Calculated properties

SevenNet-l3i5 (machine-learned potential) run on tetragonal Ag2ClF [P4/mmm] finished: formation enthalpy = -0.70 eV/atom
PBEsol run on hexagonal Fe3SSe2 [P6_3/mmc] (remark: doubtful: it includes the strain energy of another functional's geometry) finished: formation enthalpy = -0.11 eV/atom
PET-MAD-S 1.6 (machine-learned potential) run on orthorhombic In2BSb2As [Imm2] finished: formation enthalpy = 0.10 eV/atom
PET-OMat-S (machine-learned potential) run on BiGaS3, sheet finished: formation enthalpy = -0.39 eV/atom